Simulation summary

- WC (space group P-6m2), randomly placed Cu atoms on W sites, defect-to-lattice-site ratio 11.8:100, corresponding to 24% of the tungsten positions: PBEsol minimum Cu–Cu nearest-neighbor distance 2.57 Å, minimum interatomic distance r_min for Cu-W pairs 2.69 Å, minimum interatomic distance r_min for Cu-C pairs 2.02 Å, minimum W–W nearest-neighbor distance 2.77 Å, minimum interatomic distance r_min for W-C pairs 2.04 Å, minimum C–C nearest-neighbor distance 2.43 Å
- amorphous phase of In-Ga-Zn-O with 1:4:1 cation stoichiometry, O atom (bonded to 3 Ga; 2.98 Å from the defect) at an O vacancy (charge 0; the missing O was bonded to 1 In and 3 Ga; nearest metals Ga at 1.5 Å, Ga at 2.0 Å, Ga at 2.4 Å, In at 2.5 Å and Ga at 3.2 Å): HSE06 on r2SCAN geometries (remark: such values missed their lab check; a learned potential made the glass) electric quadrupole coupling constant C_Q of the O-17 nucleus 5.25 MHz
- SiC (space group P63mc), Si on C's site at the C core of the basal 90° Shockley partial, 4H polytype, Burgers vector 1/3⟨1-100⟩, line along ⟨11-20⟩, glide plane (0001), core structure: glide set, with the double-period reconstruction, one defect per 12.3 Å of line: r2SCAN (remark: not checked against measurements) (+1/0) transition level above the bulk valence band maximum for the defect at the dislocation core 0.52 eV, Fermi level above the bulk VBM at which the defect in the bulk changes between charge states +1 and 0 0.07 eV
- α-cristobalite SiO2(101) with a single-silanol density of 4.9 nm⁻², reaction O-SiH2(NHtBu)* + OH → O-SiH(NHtBu)* + H2O (hydrogen abstraction by a radical; following O-H* + SiH2(NHtBu)2 → O-SiH2(NHtBu)* + tBuNH2; the grafted Si is bonded to one O of the surface), in-plane supercell area of 1.63 nm²: rev-vdW-DF2//r2SCAN+rVV10 (remark: not checked against measurements) E_rxn (non-interacting reactants to non-interacting products) -1.44 eV, net energy change for adsorption plus surface reaction, starting from separated reactants and excluding product desorption -1.60 eV, energy required to desorb the gaseous product 0.16 eV
- a-In-Zn-O (cation ratio In:Zn = 1:5), O atom (bonded to 4 Zn at 1.93 to 2.07 Å), defect-free, melt-quenched sample 5: HSE06 on r2SCAN geometries (remark: such values missed their lab check; a learned potential made the glass) electric quadrupole coupling constant C_Q of the O-17 nucleus 2.70 MHz
- bilayer of GaSe-type GaInSe2 (Se-Ga-In-Se from the bottom) in AbbA BaaB stacking, stacking notation starts at the bottom, capitals mark anions: optB86b-vdW (remark: not checked against measurements) energy of the valence band top measured from the vacuum level above -5.951 eV, E_CBM − E_vac (top side) -4.940 eV
- otherwise Cl-covered Ge(001)-2×1, reaction SiH3Cl(g) → SiH3* + Cl* (dissociative adsorption) at the two atoms of one dimer (bare Ge and bare Ge), 2.56 nm² cell: HSE06-D3(BJ)//r2SCAN+rVV10 with a ωB97M-V cluster correction (remark: r2SCAN+rVV10 missed its lab check on barriers) activation barrier from the adsorbed state 0.76 eV, TS energy vs. separated reactants -0.08 eV, Ea,rev 1.53 eV
- RhAl (space group Pm-3m), Ca_Rh center: RPBE on r2SCAN geometries (remark: not checked against measurements; may not be converged with the cell's size) heat of solution of calcium (references: bulk Ca and bulk Rh) 4.07 eV
- amorphous phase of In-Ga-Zn-O with 10:1:1 cation stoichiometry, O atom (bonded to 2 In, 1 Ga and 1 Zn; to 1 In, 1 Ga and 1 Zn without the defect; 2.48 Å from the defect) at interstitial H (charge -1; as H on metal; nearest metals Zn at 1.9 Å, Ga at 2.0 Å, In at 2.1 Å, In at 3.1 Å and In at 3.1 Å): r2SCAN (remark: not checked against measurements; a learned potential made the glass; usually not the lowest form at this charge; without the cell's charged background, about 0.2 eV higher per unit of positive charge; with the core hole its sign may differ) O 1s binding energy shift in the initial-state approximation, relative to the O mean in the pristine film -0.02 eV, defect-induced initial-state shift in the O 1s binding energy of the same atom -0.18 eV
- gaseous CFI3, name: fluorotriiodomethane: G0W0@ωB97X-D3(BJ)//ωB97X-D3(BJ) (remark: not checked against measurements) binding energy of occupied level 8 counted down from the HOMO, degenerate levels counted once 20.3 eV, binding energy of occupied level 9 counted down from the HOMO, degenerate levels counted once 21.9 eV, binding energy of occupied level 10 counted down from the HOMO, degenerate levels counted once 24.6 eV, binding energy of occupied level 11 counted down from the HOMO, degenerate levels counted once 38.9 eV
- the reaction AlClI* → AlI* + Cl* on Al-terminated NiAl(100): harmonic transition-state theory on r2SCAN+rVV10//rev-vdW-DF2 (remark: the same calculation in rev-vdW-DF2 missed its lab check on barriers) log10 of the forward rate constant in s⁻¹ at 200 °C 9.4, log10 of the forward rate constant in s⁻¹ at 300 °C 9.9, log10 of the forward rate constant in s⁻¹ at 400 °C 10.3, log10 of the reverse reaction rate per site in s⁻¹ at unit coverages and 300 °C 5.4
- WSi2 (space group I4/mmm), diffusion of interstitial C, rate-limiting saddle for diffusion confined to the (001) plane, C bonded to 2 Si and 2 W, with host Si atoms pushed off their ideal sites: r2SCAN shortest carbon-silicon distance 1.72 Å, shortest carbon-tungsten distance 2.03 Å, C–vacancy distance (vacancy on the nearest ideal Si site) 1.01 Å, C jump distance 1.16 Å
- amorphous Ga-Zn oxide (Ga:Zn = 1:2), Zn atom (bonded to 3 O and 1 H; to 4 O without the defect; 1.91 Å from the defect) at an O vacancy holding one H (charge +1; as H on metal; the missing O was bonded to 2 Ga and 1 Zn; nearest metals Ga at 2.1 Å, Zn at 2.3 Å, Ga at 2.4 Å, Ga at 3.0 Å and Zn at 3.2 Å): LAK on r2SCAN geometries (remark: such values missed their lab check; a learned potential made the glass; includes a lasting rearrangement of the glass; the sign means little, as η is near 1) QCC C_Q for Zn-67 -34.4 MHz
- MeCpPtMe3 + clean Ti(0001) adsorption system, molecularly adsorbed at 0.84 per nm²: r2SCAN+rVV10 (remark: this method missed its lab check; partly dissociated, with a bond stretched by over 18%; the slab's magnetism is unchecked; the slab's magnetism is probably much exaggerated; at best metastable, as a reacted form is lower in r2SCAN+rVV10) Ead (negative values indicate attraction to the surface) -3.30 eV
- amorphous phase of In-Ga-Zn-O with 3:2:1 cation stoichiometry, O atom (bonded to 2 In and 1 Ga at 1.85 to 2.12 Å), defect-free, melt-quenched sample 4: HSE06 on r2SCAN geometries (remark: such values missed their lab check; a learned potential made the glass) electric quadrupole coupling constant C_Q of the O-17 nucleus 5.91 MHz
- gaseous SbH2(NH2), name: amidodihydridoantimony: binary-encounter-Bethe (BEB) theory on G0W0 levels//ωB97X-D3(BJ) (remark: not checked against measurements) Maxwellian electron-impact ionization rate coefficient at Te = 2 eV 3.7e-16 m³/s, Maxwellian electron-impact ionization rate coefficient at Te = 3 eV 2.7e-15 m³/s, Maxwellian electron-impact ionization rate coefficient at Te = 5 eV 1.5e-14 m³/s, Maxwellian electron-impact ionization rate coefficient at Te = 10 eV 7.1e-14 m³/s
- individual Cr atom on the (100) surface of Pd: transition-state theory on r2SCAN+rVV10 with PBEsol's prefactor (remark: this method missed its lab check on barriers; the slab's magnetism may be an artefact; the prefactor is assumed, and may be tenfold off) per-path rate constant for adatom exchange with a surface atom at 25 °C 28 s⁻¹, per-path rate constant for adatom exchange with a surface atom at 100 °C 4900 s⁻¹, per-path rate constant for adatom exchange with a surface atom at 250 °C 1.8e+06 s⁻¹, per-path rate constant for adatom exchange with a surface atom at 400 °C 4.8e+07 s⁻¹
- α-Al2O3 (space group R-3c), interstitial Pt, charge -1, spin 1/2, about C1 symmetry, nucleus: O with 3 Al at 1.77 to 1.95 Å, 2.68 Å from the atom with the most spin: r2SCAN on HSE06 geometries (remark: this charge is never the stable one; in a test radical the isotropic part was over 25% off the all-electron value) isotropic hyperfine interaction with the oxygen-17 nucleus -33.7 MHz, ¹⁷O anisotropic HFCC A_aniso (A∥ = A_iso + 2A_aniso) -2.76 MHz
- a free-standing (110) film of 6 cation layers cut from rutile (P42/mnm) SnO2, 2×1 cell, bare: r2SCAN+rVV10 (remark: not checked against measurements; the k-mesh can miss a band edge) mean ionization potential (IP) of the top and bottom surfaces 7.77 eV, electron affinity χ (two-surface average) 6.42 eV, calculated E_gap (counting any surface states) 1.35 eV
- substitutional Ga at the Ti site 3.8 Å below the Si/Ti-terminated Ti5Si3(0001) surface: rev-vdW-DF2 (remark: run without spin, though it may be magnetic) perpendicular height of gallium measured from the outermost atoms of the clean surface -3.80 Å, Ga displacement from the ideal lattice site 0.05 Å, distance between Ga and the closest Ti atom 2.57 Å, distance between Ga and the closest Si atom 2.63 Å, Bader charge on Ga -0.09 e, maximum host-atom displacement 0.05 Å
- a free-standing (-111) film of 6 cation layers cut from monoclinic (P21/c) ZrO2, bare, doped with 1 Nb for Zr and 1 N for O per 44 Å² cell, dopants in the middle layers: r2SCAN+rVV10 (remark: not checked against measurements) E_sol(Nb), monoclinic NbON consumed, monoclinic ZrO2 released 0.553 eV per Nb, absolute change in vacuum-level offset upon doping 0.06 eV
- B4 ZnO, Mo_Zn center, charge +2, spin 1, about C3v symmetry, nucleus: O with 4 Zn at 1.92 to 1.99 Å, 4.35 Å from the atom with the most spin, mean of 6 alike: PBEsol on HSE06 geometries isotropic hyperfine interaction with the oxygen-17 nucleus -2.19 MHz, ¹⁷O anisotropic HFCC A_aniso (A∥ = A_iso + 2A_aniso) -0.30 MHz, eQV_zz/h at the ¹⁷O nucleus -0.55 MHz, integrated spin magnetization in the atom's Voronoi volume 0.003 electrons
- bare (010) β-Ga2O3, surface Ga atom (bonded to H and 3 O; level with the adsorbate-free surface's top heavy atom) beside reacted trisilylamine (split into H8NSi3 (on Ga and O) and H (on Ga)), areal coverage of 0.73 per square nanometer: r2SCAN on r2SCAN+rVV10 geometries (remark: the surface is metastable, as it has a lower form; other products may be lower) atoms-in-molecules (AIM) charge on Ga in the ground state 1.64 e, Bader charge on core-ionised Ga, counting the hole's positive charge 2.01 e
- rock-salt CaO with 1 Sr for Ca in 16 formula units, stress-free, space group Im-3m: PBEsol (remark: not checked against measurements) calculated E_gap 3.50 eV
- SiH2I on N(CH3)2-covered, Si-terminated NbSi2(10-12) (N(CH3)2 coverage 3.9 nm⁻²), in-plane cell area 1.53 nm²: rev-vdW-DF2 (remark: this method missed its lab check on clean surfaces; the layer rearranges into a higher form than its reference, and a lower one may exist; a bond is so stretched that an adsorbate may be little more than its pieces) change in adsorption energy relative to the clean surface (positive = weaker binding) 0.62 eV
- Nb diffusion along the Σ11 (113)[1-10] symmetric tilt grain boundary in fcc Rh: PBEsol (remark: the same calculation in r2SCAN missed its lab check) E_seg relative to the most stable bulk Rh site (negative = bound) -0.06 eV
- Mo (space group Im-3m), randomly placed S atoms on Mo sites, N_defects/N_sites = 6.0/100, static ions, directional average: r2SCAN + Kubo-Greenwood on PBEsol geometries residual (zero-temperature) resistivity 51.5 μΩ cm, residual resistivity per unit defect concentration 8.6 μΩ cm per % of sites
- post-reactive complex for GeH4 + AlI3 → GeH3I + AlHI2 (ligand exchange, gas phase), spin singlet: ωB97X-D3(BJ) length of the Ge–H bond that is cleaved in the reaction 3.19 Å, Ge-H Mayer bond order (bond broken by the reaction) 0.00, length of the Al–I bond that is cleaved in the reaction 2.75 Å, Al-I Mayer bond order (bond broken by the reaction) 0.48, distance between the Ge and I atoms that become bonded in the reaction 2.53 Å, Mayer bond order (MBO) of the Ge–I bond created during the reaction 0.91
- clean (-111)-oriented monoclinic ZrO2 surface, reacted CF3COOH (split into C2F3O2 (on Zr) and H (on O)), areal coverage of 0.75 per square nanometer: r2SCAN on r2SCAN+rVV10 geometries (remark: other products may be lower) vacuum level (VL) shift due to the adsorbate, referenced to the adsorbate-free surface 0.23 eV
- Zn on W's site in amorphous W4N, mean over sites: PBEsol on r2SCAN geometries (remark: not checked against measurements; a learned potential made the glass; only 2 sites gave a value; sites were chosen for an easy hop of the host's atom) dopant–vacancy pair binding energy, adjacent W vacancy, positive if attractive 0.08 eV, vacancy exchange barrier with a neighboring W vacancy 0.31 eV, vacancy-assisted diffusion activation energy measured from the W self-diffusion value (difference of migration barriers, less the binding to the vacancy) -0.60 eV
- prereaction complex for the ligand exchange Zr(CH3)3Cl(g) + Al(CH3)3(g) → Zr(CH3)4(g) + Al(CH3)2Cl(g), spin singlet: ωB97M-V//ωB97X-D3(BJ) (remark: not checked against measurements) enthalpy minus the summed enthalpies of the isolated reactants, all at 298 K -74.4 kJ mol⁻¹
- the gas-phase dissociation Hf(vinyl)(NMe2)3⁺ → Hf(NMe2)3⁺ + C2H3: ωB97M-V//ωB97X-D3(BJ) (remark: not checked against measurements) D(0 K) 2.04 eV